Simulation summary

AlSCl (Pca21)
functional: r2SCAN+rVV10
nearest neighbours (Al–Cl): 2.08 Å
nearest neighbours (Al–S): 2.28 Å

YAgGa (No. 12)
functional: DFT-r2SCAN
nearest neighbours (Ga–Ga): 2.52 Å
nearest neighbours (Ag–Ga): 2.61 Å
nearest neighbours (Y–Ag): 3.09 Å

Sc2Pd2Bi (No. 127)
functional: DFT-r2SCAN
nearest neighbours (Pd–Pd): 2.76 Å
nearest neighbours (Sc–Pd): 2.81 Å
nearest neighbours (Pd–Bi): 3.01 Å

Sr2LaInSe4 (No. 10)
functional: r2SCAN+rVV10
nearest neighbours (La–Se): 3.00 Å
nearest neighbours (Sr–Se): 3.07 Å
nearest neighbours (In–Se): 3.15 Å

PbOsF7 (P-1)
functional: r2SCAN+rVV10
nearest neighbours (Os–F): 1.88 Å
nearest neighbours (Pb–F): 2.29 Å

SrMgInSn2 (I-4m2)
functional: DFT-r2SCAN
nearest neighbours (In–Sn): 2.97 Å
nearest neighbours (Mg–Sn): 2.97 Å
nearest neighbours (Sr–Sn): 3.60 Å

CaMnCuGe2 (No. 119)
functional: DFT-r2SCAN
nearest neighbours (Cu–Ge): 2.49 Å
nearest neighbours (Mn–Ge): 2.49 Å
nearest neighbours (Ca–Ge): 3.19 Å

CsHgNbCl6 (No. 149)
functional: r2SCAN+rVV10
nearest neighbours (Nb–Cl): 2.37 Å
nearest neighbours (Hg–Cl): 3.29 Å
nearest neighbours (Cs–Cl): 3.43 Å

SrAg4Br8 (No. 166)
functional: r2SCAN+rVV10
nearest neighbours (Ag–Br): 2.70 Å
nearest neighbours (Sr–Br): 3.00 Å

NiTi4Te8 (No. 12)
functional: r2SCAN+rVV10
nearest neighbours (Ni–Te): 2.67 Å
nearest neighbours (Ti–Te): 2.73 Å

PdPt9Ga2 (No. 123)
functional: DFT-r2SCAN
nearest neighbours (Pt–Ga): 2.71 Å
nearest neighbours (Pt–Pt): 2.75 Å
nearest neighbours (Pd–Pt): 2.78 Å

C13H9MnNO5 (No. 74)
functional: r2SCAN+rVV10
nearest neighbours (H–C): 1.08 Å
nearest neighbours (C–O): 1.26 Å
nearest neighbours (N–O): 1.32 Å
nearest neighbours (C–C): 1.38 Å
nearest neighbours (Mn–O): 2.13 Å

SrCu4Sn2 (I4/mcm)
functional: DFT-r2SCAN
nearest neighbours (Cu–Cu): 2.48 Å
nearest neighbours (Cu–Sn): 2.65 Å
nearest neighbours (Sr–Cu): 3.27 Å

NiCu5Al2 (No. 123)
functional: DFT-r2SCAN
nearest neighbours (Cu–Al): 2.51 Å
nearest neighbours (Cu–Cu): 2.51 Å
nearest neighbours (Ni–Al): 2.51 Å

KAgNpBr6 (No. 163)
functional: r2SCAN+rVV10
nearest neighbours (Np–Br): 2.77 Å
nearest neighbours (Ag–Br): 2.86 Å
nearest neighbours (K–Br): 3.20 Å

BaPt6Al12 (No. 166)
functional: DFT-r2SCAN
nearest neighbours (Pt–Al): 2.52 Å
nearest neighbours (Ba–Al): 3.32 Å

Nb5Ge2Sb (No. 140)
functional: DFT-r2SCAN
nearest neighbours (Nb–Ge): 2.64 Å
nearest neighbours (Nb–Sb): 2.85 Å

PbTe2 (No. 140)
functional: r2SCAN+rVV10
nearest neighbours (Te–Te): 2.77 Å
nearest neighbours (Pb–Te): 3.38 Å

BPN3H9 (No. 14)
functional: r2SCAN+rVV10
nearest neighbours (N–H): 1.01 Å
nearest neighbours (B–H): 1.21 Å
nearest neighbours (P–N): 1.66 Å

GaPOS3 (P1)
functional: DFT-r2SCAN
nearest neighbours (P–O): 1.54 Å
nearest neighbours (Ga–O): 1.90 Å
nearest neighbours (P–S): 2.04 Å

Pt2AgSn (No. 123)
functional: DFT-r2SCAN
nearest neighbours (Pt–Ag): 2.86 Å
nearest neighbours (Pt–Sn): 2.86 Å

AgNi(O2)2 (P-1)
functional: r2SCAN+U
nearest neighbours (O–O): 1.43 Å
nearest neighbours (Ni–O): 2.02 Å
nearest neighbours (Ag–O): 2.17 Å

Hf2MoCo (No. 123)
functional: DFT-r2SCAN
nearest neighbours (Hf–Co): 2.80 Å
nearest neighbours (Hf–Mo): 2.80 Å

ThAl3 (No. 194)
functional: DFT-r2SCAN
nearest neighbours (Al–Al): 2.73 Å
nearest neighbours (Th–Al): 3.18 Å